Compound & Space group & Method & Result \\
\hline
monoclinic NiTeSe4 & #12 & r²SCAN+rVV10 & number of electrons in occupied 3d states per Ni atom 8.6; DOS-weighted average of E − E_F over occupied Ni 3d states -2.83 eV; number of electrons in occupied 5s states per Te atom 1.9; DOS-weighted average of E − E_F over occupied Te 5s states -11.91 eV; number of electrons in occupied 5p states per Te atom 3.3; number of electrons in occupied 4p states per Se atom 4.4 \\
Ni5V(PO4)6 & R3 & r²SCAN+U & number of electrons in occupied 2p states per O atom 5.0; band center ε_2p − E_VBM of occupied O states -3.20 eV \\
orthorhombic Mn2Ca4O7 & #64 & r²SCAN+U & number of electrons in occupied 3d states per Mn atom 5.0; band center ε_3d − E_VBM of occupied Mn states -3.53 eV; number of electrons in occupied 2p states per O atom 5.3; band center ε_2p − E_VBM of occupied O states -2.77 eV \\
trigonal PuAlAcO6 & #149 & r²SCAN+U & number of electrons in occupied 3p states per Al atom 0.6; band center ε_3p − E_VBM of occupied Al states -4.09 eV; number of electrons in occupied 6d states per Ac atom 0.9; band center ε_6d − E_VBM of occupied Ac states -3.11 eV; number of electrons in occupied 5f states per Ac atom 0.4; band center ε_5f − E_VBM of occupied Ac states -2.41 eV \\